DFT results

We ran rev-vdW-DF2 on Rh in place of one Al atom 4.0 Å below the Al-terminated Al3Ti(110) surface (Rh relaxes off the site) (remark: this method missed its lab check on pure metals) and found that its substitution energy of Rh for Al relative to bulk Rh and bulk Al is 0.43 eV. When an H atom (of a hydroxyl; nearest O at 0.969 and 2.59 Å; its O has Zn at 2.09 Å (which has 5 O), In at 2.20 Å (6 O), In at 2.29 Å (5 O)) at interstitial H (charge -1; as a hydroxyl; nearest metals Zn at 2.5 Å, In at 2.6 Å, In at 2.8 Å, In at 2.9 Å and In at 3.3 Å) in amorphous In-Ga-Zn oxide (In:Ga:Zn = 10:1:1) is calculated with HSE06 on r2SCAN geometries (remark: such values missed their lab check, which had only other elements; a learned potential made the glass; it may ionize in a larger cell; metals trap two of the electrons, and in HSE06 such forms are almost never as stable as charge +1), the NQCC C_Q for ²H is 0.293 MHz and the asymmetry parameter η of the electric field gradient tensor is 0.03. We ran r2SCAN+rVV10 on a 5-atom Sb cluster on 4H-SiC(0001), with one H on each top Si atom (lowest flat-lying form) and found that its shortest Sb-Sb internuclear distance in the cluster is 2.67 Å, its shortest distance to a surface H atom is 3.07 Å, its Σq_Bader over the cluster atoms is 0.05 e, its cluster-projected net spin moment, Hirshfeld scheme is 0.9 Bohr magnetons and its adhesion energy of the cluster to the support, without cluster relaxation energy (positive = attractive) is 0.61 eV. When Ir(acac)(CO)2(a) → Ir(CO)2(a) + acac(a) on H-covered Ir(211), 5.5 H per nm² (1.82 nm² cell, acac: acetylacetonate) is calculated with rev-vdW-DF2 (remark: this method missed its lab check on clean surfaces' barriers), the transition-state energy relative to the gas-phase reactant is -2.59 eV and the transition-state energy relative to that on the clean surface, both referenced to the gas phase is 1.71 eV. We ran r2SCAN+rVV10//rev-vdW-DF2 on the sublimation Ga2(CH2SiMe3)4(OiPr)2(s) → Ga2(CH2SiMe3)4(OiPr)2(g) (CH2SiMe3 has SMILES C[Si](C)(C)[CH2-]) (molecular crystal, P-1 symmetry, primitive-cell Z = 2, hypothetical structure with the In analogue as template) (remark: the same calculation in rev-vdW-DF2 missed its lab check on differences between like compounds) and found that its static sublimation energy without vibrational contributions is 159.2 kJ/mol and its approximate solid-to-gas enthalpy change at 298 K (static energy change − 2RT) is 154.2 kJ/mol. When an O atom (neighbours Zn at 1.98 Å (which has 4 O), Zn at 1.98 Å (4 O), Zn at 2.01 Å (4 O), Zn at 2.03 Å (4 O); 2.69 Å from the defect) at an O vacancy (charge +2; the missing O was bonded to 1 Ga and 2 Zn; nearest metals Zn at 1.9 Å, Ga at 2.4 Å, Zn at 2.4 Å, Ga at 2.7 Å and Zn at 2.8 Å) in amorphous Ga-Zn-O with Ga:Zn = 1:1 is calculated with r²SCAN (remark: not checked against measurements; a learned potential made the glass; without the cell's charged background, about 0.2 eV higher per unit of positive charge; with the core hole its sign may differ), the initial-state O 1s core-level binding energy shift relative to the O average in the defect-free film is 0.16 eV and the initial-state O 1s core-level binding energy shift relative to the same atom in the defect-free structure is 0.99 eV. When Gd on Ga's site in Ga7AlAs8 (space group F-43m) (an ordered alloy, on the 24g site with 4 As neighbours at a mean 2.46 Å, with the pure elements as reservoirs) is calculated with HSE (remark: the guest's 4f shell is frozen; not checked against measurements), the midgap formation energy is -0.15 eV, the thermodynamically stable charge state at EF = E_VBM + Eg/2 is 0.00 e and the ΔEf(q = 0) with the Fermi energy at the VBM is -0.15 eV. We ran r2SCAN+rVV10 on the reaction W-O + NH3 → W-NH2 + H-O of one molecule with one W-O bond in non-crystalline WO3 (at one 1.7 Å bond picked as typical, with the attacked W bonded to 5 O, and the leaving O to 1 W, in the product) (remark: a learned potential made the glass; its cells are open ones, with large voids; the attacked bond doesn't fully break) and found that its W–O distance for the scissile bond (attacked to departing atom) is 1.84 Å, its W–N distance (attacked atom to the molecule's N) is 1.95 Å, its r(N_mol···H_transferred) is 3.41 Å and its distance between the leaving O and the transferred H is 1.00 Å. When ZnTe (F-43m) with Li on 3.12% of the Zn sites (5.6×10²⁰ cm⁻³) (periodic array of neutral dopants, at the undoped r2SCAN+rVV10 lattice, no spin-orbit coupling) is calculated with r²SCAN (remark: not checked against measurements), the Fermi energy below the valence band edge for jellium doping of the pure host to the same hole density is 0.160 eV. When an O atom (bonded to 4 In; 3.41 Å from the defect) at an O vacancy (charge +2; the missing O was bonded to 2 In and 1 Ga; nearest metals Ga at 1.8 Å, In at 2.0 Å, In at 2.5 Å, In at 3.4 Å and Zn at 3.5 Å) in a-InGaZnO (In:Ga:Zn = 3:1:1) is calculated with r²SCAN (remark: not checked against measurements; a learned potential made the glass; includes a lasting rearrangement of the glass; without the cell's charged background, about 0.2 eV higher per unit of positive charge; with the core hole its sign may differ), the initial-state O 1s core-level binding energy shift relative to the O average in the defect-free film is 0.89 eV and the initial-state O 1s core-level binding energy shift relative to the same atom in the defect-free structure is 0.19 eV. When an O atom (neighbours In at 2.05 Å (which has 5 O), In at 2.09 Å (6 O), In at 2.29 Å (4 O); 2.26 Å from the defect) at an O vacancy with one H 3.4 Å away (charge -1; as H on metal; the missing O was bonded to 3 In and 1 Zn; the metals nearest to the vacant site are Ga at 1.6 Å, In at 1.7 Å, In at 2.4 Å, Zn at 3.0 Å and In at 3.6 Å) in a-InGaZnO (In:Ga:Zn = 2:1:1) is calculated with LAK ΔSCF on r2SCAN geometries (remark: not checked against measurements; a learned potential made the glass; metals trap two of the electrons, and in HSE06 such forms are almost never as stable as charge +1; without the cell's charged background, about 0.2 eV higher per unit of positive charge), the O 1s core-level binding energy shift relative to the O average in the defect-free film is -1.01 eV. When wurtzite-type GaN substituted with calcium on 18.8% of the cation sites and compensating nitrogen vacancies on 6.25% of the nitrogen sites (zero stress, one Ga39Ca9N45 special quasirandom structure (SQS)) is calculated with HSE (remark: not checked against measurements), the lattice constant a is 3.290 Å and the unit-cell edge c is 5.290 Å. When a defect pair of a Sc atom occupying a Ga lattice site and the N vacancy (Sc_Ga–V_N) in wurtzite gallium nitride (charge -1, spin 1, about Cs symmetry, nucleus: Sc with 3 N at 2.11 to 2.13 Å, part of the defect and with the most spin) is calculated with HSE (remark: not checked against measurements; the ground state is unsure; the sign means little, as η is near 1), the e²qQ/h of ⁴⁵Sc is -10.3 MHz and the ηQ is 0.93. We ran ωB97M-V/SMD//B3LYP-D4 on the aqueous cleavage of the Al-Sb bond of AlCl2(H2O)-SbH2 (a cluster model of AlSb) by H3PO4 (3 further explicit waters, etchant at 1 mol/L, a path on which the metal first binds the new group) (remark: this method missed its lab check; includes the metal's uptake of water; the metal may hold too few waters) and found that its G_rel of the reactant complex (RC) at 25 °C, with the infinitely separated reactants set to zero is 6.5 kJ/mol, its Gibbs free energy of the first transition state (Al-O bond formation and H transfer) relative to the separated reactants at 25 °C is 24.8 kJ/mol, its relative free energy of the pre-cleavage intermediate carrying a new non-aqua ligand on the metal (25 °C, sum of isolated reactants set to zero) is -24.8 kJ/mol, its G(TS2) − ΣG(isolated reactants) for Al–Sb bond breaking with 2 H transfers at 25 °C is 8.4 kJ/mol and its Gibbs free energy of the product complex relative to the separated reactants at 25 °C is -117.0 kJ/mol. We ran HISS on near-interface oxygen vacancy in a-Al2O3/a-SiO2 (6.1 Å into the amorphous SiO2 from interface 1, total charge 0, reaction: among the atoms of Si-Si + a free H atom, a step that forms Si-H) (remark: one path at one site in one model; a more direct path may be much lower; not checked against measurements) and found that its TS energy vs. the neutral site alone plus a free H atom is 0.08 eV. When Hf on La's site next to Hf on La's site in hexagonal La2O3 (space group P-3m1) (charge +1, spin 1/2, about C1 symmetry, nucleus: La with 7 O at 2.38 to 3.04 Å, 3.48 Å from the atom with the most spin, mean of 2 alike) is calculated with DD-PBE0 on HSE06 geometries (remark: this charge is never the stable one; the isotropic part lacks core polarization), the ¹³⁹La Fermi contact hyperfine coupling is 27.6 MHz and the axial component T of the ¹³⁹La A-tensor (A∥ = a_iso + 2T) is 6.06 MHz. We ran PBEsol on HSE06 geometries on a defect pair of an Al atom occupying a Si lattice site and the O vacancy (Al_Si–V_O) in hafnon (hafnium silicate) (charge 0, spin 1/2, about Cs symmetry, nucleus: Hf with 7 O at 2.06 to 2.21 Å, 3.05 Å from the atom with the most spin) (remark: the isotropic part lacks core polarization) and found that its isotropic component of the ¹⁷⁷Hf hyperfine tensor is 14.6 MHz and its axial part (A∥ − A_iso)/2 of the ¹⁷⁷Hf hyperfine tensor is 5.01 MHz. When the aqueous hydrolysis of the silicon model compound Si(OH)3-SiF3 at the Si-Si bond (associative reaction in pure water with 3 more waters included explicitly) is calculated with ωB97M-V/C-PCM//B3LYP-D4 (remark: this method missed its lab check), the Gibbs free energy of the product complex relative to the separated reactants at 25 °C is -112.3 kJ/mol. When zinc selenide (ZnSe) (space group F-43m, no. 216) (under (111)[1-10] shear, all other stress components relaxed) is calculated with r²SCAN, the true shear stress τ at γ = 42% is 5.08 GPa and the true shear stress τ at γ = 45.5% is 4.71 GPa. We ran ωB97M-V/SMD//B3LYP-D4 with no outer waters on [Pd(C3H2O4)(OH)(H2O)]- in aqueous media (square planar, singlet, ligand bound by 2 carboxyl O; ligand, in any protonation state: malonate) and found that its Pd charge in Knizia's intrinsic atomic orbital scheme is 0.97 e, its malonate group charge from IAO analysis is -1.49 e, its IAO-derived charge of the aquo ligand is 0.16 e, its hydroxide ligand IAO charge is -0.64 e and its highest IAO charge on any H atom is 0.443 e. When P on O's site in free-standing monolayer BiOCl is calculated with dielectric-dependent range-separated hybrid r2SCAN (remark: a further charge may be stable), the equilibrium charge state at midgap is 2 e, the most positive thermodynamically stable charge is 2 e and the most negative stable charge state is -2 e. We ran LAK on r2SCAN geometries on an O atom (bonded to 3 In and 1 Ga; to 2 In and 1 Ga without the defect; 3.25 Å from the defect) at an O vacancy holding one H (charge -1; as H on metal; the missing O was bonded to 2 In and 1 Ga; nearest metals Ga at 1.6 Å, In at 1.9 Å, In at 2.4 Å, In at 3.1 Å and Ga at 3.1 Å) in amorphous In-Ga-O with In:Ga = 2:1 (remark: such values missed their lab check; a learned potential made the glass; metals trap two of the electrons, and in HSE06 such forms are almost never as stable as charge +1) and found that its ¹⁷O quadrupole coupling constant (C_Q) is 2.84 MHz. When the abstraction reaction GeCl2 + GeH3 → GeCl + GeH3Cl in the gas phase is calculated with ωB97X-D3(BJ), the first reactant's reacting Ge–Cl bond length is 2.17 Å, the first-reactant Mayer bond order for the Ge–Cl bond that undergoes reaction is 1.10 and the Hirshfeld atomic charge on germanium in reactant 1 is 0.37 e. When Al(N(CH3)2)2I* on D0₂₃-ZrAl3(110) (Al-terminated) is calculated with detailed balance with unit sticking on optB88-vdW//rev-vdW-DF2 (remark: the same calculation in rev-vdW-DF2 missed its lab check on binding energies; some starts fell apart, so it may be short-lived), the log10 k_des(200 °C) in s⁻¹ is -12.1, the log10 k_des(300 °C) in s⁻¹ is -6.5 and the log10 k_des(400 °C) in s⁻¹ is -2.6. When H at a vacancy trap on the Nb sublattice of niobium disilicide (NbSi2) (space group P6222, no. 180) (hydrogen with 2 Si and 1 Nb in its coordination shell) is calculated with r²SCAN (remark: rough, from a coarse k-mesh), the defect relaxation volume is -2.8 Å3. We ran r²SCAN on RuSi (space group Pm-3m) (under a constant hydrostatic pressure of 8 GPa, in tension along [111], other stresses relaxed, stress and strain counted from the hydrostatic state) (remark: past the first instability in r2SCAN) and found that its volume change at 10% tensile strain is 3.8 %, its volume change at 12.5% tensile strain is 4.8 %, its volume change at 15% tensile strain is 5.9 %, its volume change at 17.5% tensile strain is 6.8 %, its volume change at 20% tensile strain is 7.8 % and its volume change at 22.5% tensile strain is 8.8 %. We ran GGA-PBEsol on (In, Sb) co-doped rutile TiO2 with 1 In and 1 Sb on Ti sites in 16 formula units (most stable of the configurations tested, unstressed, monoclinic Cm, axes as in ideal rutile with a ≤ b) (remark: the same calculation in PBEsol on the r2SCAN+rVV10 structure missed its lab check; the rutile cell can't hold a distortion that may lower it) and found that its optical dielectric constant along the a axis is 6.72, its relative permittivity at optical frequencies for E ∥ b is 6.72 and its ε∞ along c is 7.86. We ran HSE on interstitial H near the interface of ZrO2/SiO2 on Si(001) (interface 2, first SiO2/ZrO2 contact, site 2.4 Å inside a-ZrO2, coordinated by 1 O at q = +1, by 2 Zr at q = -1) (remark: one site in one model; the H stays a proton, with its electrons on the stack's own atoms) and found that its net spin magnetic moment in charge state 0 is 1 Bohr magnetons, its distance from the H atom to its nearest bonded neighbor, O, in the 0 charge state is 0.961 Å, its IAO charge of the H atom, charge state 0 is 0.39 e and its maximum Hirshfeld spin moment on a single atom (Zr), charge state 0 is 0.38 Bohr magnetons. We ran GGA-PBEsol on the band of the skeletal bend at N bonded to two C and Ru (mixed with the skeletal bend at Ru bonded to N and 9 Ru; one mode per cell) at the reacting site after the step SiH3(NiPr2) → SiH3* + NiPr2* on bare ruthenium (0001) substrate (slab model with a cell area of 1.0 nm²) (remark: not checked against measurements; the product may have lower forms) and found that its integrated IR absorption intensity per cell, polarised along the surface normal is 1.0 km/mol. When a defect pair of a Mg atom occupying a Si lattice site and the O vacancy (Mg_Si–V_O) in α-quartz silica (total magnetic moment 1 μB for q = +1 and 0 μB for q = 0) is calculated with HSE (remark: such energies were too low in their lab check), the classical (Franck-Condon) emission energy for radiative electron capture at charge +1 is 5.03 eV, the Franck-Condon photoionization energy for electron release from charge 0 is 7.38 eV, the vertical emission energy for radiative capture of a hole by the defect in charge state 0 is 0.45 eV and the vertical photoionization energy for hole emission from charge state +1 is 2.79 eV. We ran PW6B95-D3(BJ)//ωB97X-D3(BJ) on the gas-phase reaction HfI4 + CH3CH2OH → Hf(CH3CH2O)I3 + HI (remark: the same calculation in ωB97M-V missed its lab check on transition metals' reaction enthalpies) and found that its ΔH_rxn at 298 K is -22.3 kJ/mol. We ran r²SCAN on an O atom (bonded to 4 Zn; to 3 Zn without the defect; 3.25 Å from the defect) at an O vacancy holding two H (charge +2; as one H on metal and a hydroxyl; the missing O was bonded to 4 Zn; nearest metals Zn at 1.9 Å, Zn at 1.9 Å, Zn at 2.1 Å, Zn at 3.2 Å and Zn at 3.4 Å) in amorphous In-Zn oxide (In:Zn = 1:3) (remark: not checked against measurements; a learned potential made the glass; without the cell's charged background, about 0.2 eV higher per unit of positive charge; with the core hole its sign may differ) and found that its initial-state O 1s core-level binding energy shift relative to the O average in the defect-free film is -0.16 eV and its initial-state O 1s core-level binding energy shift relative to the same atom in the defect-free structure is 0.67 eV.